DFT results

When C on O's site in Bi3O2S3 [I4/mmm] is calculated with r2SCAN+rVV10 with HSE06 band edges (remark: further charges may be stable), the E_c − ε(-2/+4) is 0.13 eV.
When V on Sn's site in inverse spinel Mg2SnO4 [Imma] is calculated with r2SCAN with HSE06 band edges, the E_c − ε(-1/0) is 0.51 eV.
When a F dopant on a S site in monoclinic K3O3SV [P21/m] is calculated with HSE06, the E_c − ε(-1/0) is 0.43 eV.
When a missing O atom in rhombohedral B6Ba7O18Zr [R-3] (frac. coords [0.04, 0.87, 0.17], Wyckoff symbol 18f) is calculated with DD-RSH-CAM, the E_c − ε(-2/-1) is 0.83 eV.
We ran r2SCAN with HSE06 band edges on Zr on La's site in Ba2LaTaO6 [C2/m] (remark: further charges may be stable) and found that its E_c − ε(0/+1) is 0.13 eV.
When a vanadium dopant on an Y site in tetragonal FOY is calculated with DD-RSH-CAM, the E_c − ε(-2/-1) is 1.01 eV.
When a Ta dopant on a Si site in hafnon (HfO4Si) is calculated with r2SCAN with HSE06 band edges (remark: further charges may be stable), the E_c − ε(-3/-2) is 0.45 eV.
We ran r2SCAN with HSE06 band edges on antisite Hf on the Ba sublattice in tetragonal Ba4Hf3O10 [I4/mmm] (Wyckoff 4e, x = 0, y = 0, z = 0.3) (remark: further charges may be stable) and found that its E_c − ε(0/+2) is 0.57 eV.
When a W dopant on a Ta site in orthorhombic Bi2CaO9Ta2 is calculated with HSE06, the E_c − ε(-1/0) is 0.40 eV.
When V on Zn's site in Zn4V2O9 [P21] (site 2a at 0.28 0.7 0.39) is calculated with r2SCAN with HSE06 band edges, the E_c − ε(0/+1) is 0.82 eV.
When a missing O atom in monoclinic GaNbO4 [C2/m] (4i position, fractional coordinates 0.14, 0, 0.02) is calculated with r2SCAN with HSE06 band edges, the E_c − ε(-1/0) is 0.94 eV, the ε(-2/-1) − E_v is 4.87 eV and the E_c − ε(-2/-1) is 0.25 eV.
When a Ta dopant on an Y site in amorphous Y2O3 (mean value for the sites sampled) is calculated with HSE06 (remark: this method failed its lab check; a learned potential made the glass), the E_c − ε(-1/0) is 0.50 eV.
We ran r2SCAN with HSE06 band edges on a Ni dopant on a Bi site in monoclinic Bi2O6S [C2/c] and found that its E_c − ε(-3/-2) is 0.56 eV.
We ran r2SCAN with HSE06 band edges on a F dopant on an O site in rhombohedral ordered LiTa0.25Nb0.75O3 [R3] (on the 9b lattice site at 0.01, 0.38, 0.47) (remark: further charges may be stable) and found that its E_c − ε(0/+1) is 0.66 eV.
We ran r2SCAN with HSE06 band edges on a F dopant on an O site in monoclinic Ba2BiO6Sb (on the 8j site with fractional coordinates 0.03, 0.27, 0.3) and found that its E_c − ε(-1/+1) is 0.46 eV.
We ran r2SCAN with HSE06 band edges on a Te dopant on a Sb site in orthorhombic AgNiS3Sb [P212121] and found that its E_c − ε(-1/0) is 0.61 eV.